Simulation summary

At the HISS level, iron substituting for indium near the interface of amorphous HfO2 on amorphous In3GaZn2O8 (layer: amorphous In3GaZn2O8, distance from interface 2: 0.7 Å, bonded atoms: 6 O) (remark: one site in one model; the glass itself may hold the carrier; includes a wider rearrangement of the stack; not converged with the cell's size) shows a transition level above valence band of amorphous In3GaZn2O8 (+2/+1) of 0.25 eV.